{"formula": "4H-silicon carbide", "case": "pair made of substitutional magnesium on the silicon site and substitutional boron on the silicon site, 4H, q = -2, C1 defect symmetry", "xc": "r²SCAN", "bond length B-C (the shortest at the defect) [Å]": 1.664, "net spin moment [μB]": 1}